Calculated properties

[r²SCAN] IrRhCo2 (R-3m): density of states within about 0.2 eV of the Fermi level = 1.086 states/eV per atom, mean Fermi velocity = 3.885 10⁵ m/s, spin polarisation near the Fermi level = -50.60 %, largest spin moment on one atom = 2.087 μB
[GGA-PBEsol] CdSnS2 (P4mm) (remark: doubtful): density of states within about 0.2 eV of the Fermi level = 0.162 states/eV per atom
[GGA-PBE] NbOsCo3Cu3 (P-4m2): density of states within about 0.2 eV of the Fermi level = 1.037 states/eV per atom, spin polarisation near the Fermi level = -19.87 %, largest spin moment on one atom = 1.033 μB
[WC] half-Heusler IrMnSb, biaxially strained by +2.25% in the (111) plane: density of states within about 0.2 eV of the Fermi level = 0.467 states/eV per atom, mean Fermi velocity = 4.093 10⁵ m/s, spin polarisation near the Fermi level = 56.95 %, largest spin moment on one atom = 3.194 μB
[LDA (VWN)] FeNiB (Ima2), biaxially strained by +3.6% in the (001) plane: density of states within about 0.2 eV of the Fermi level = 0.798 states/eV per atom, spin polarisation near the Fermi level = -36.07 %, largest spin moment on one atom = 1.768 μB
[WC] FePtPd2 (Fm-3m), pressurized to 4 GPa: density of states within about 0.2 eV of the Fermi level = 0.819 states/eV per atom, mean Fermi velocity = 3.054 10⁵ m/s, spin polarisation near the Fermi level = -17.89 %, largest spin moment on one atom = 3.112 μB
[r²SCAN] fcc zirconium: density of states within about 0.2 eV of the Fermi level = 1.409 states/eV per atom, mean Fermi velocity = 4.993 10⁵ m/s, energy relative to the bcc structure = -61.85 meV/atom
[LAK] AlSn2N (P63/mmc) (remark: doubtful: the k-mesh, or the interpolation on it, may be too coarse): density of states within about 0.2 eV of the Fermi level = 0.382 states/eV per atom